Computed values

formula & space group & theory & intermediate principal plasma energy normalized to the largest & flat-surface solar absorptance [%] & luminous transmittance in daylight (10 nm film) [%] & plasmonic quality factor −ε1/ε2 at 633 nm & 633 nm reflectivity [%] & absolute reflectance anisotropy between polarizations at 633 nm [points] \\
\hline
LaNi2Si & Cmcm & r2SCAN & 0.91 & 42 & 26 & 0.06 & 54 & 10 \\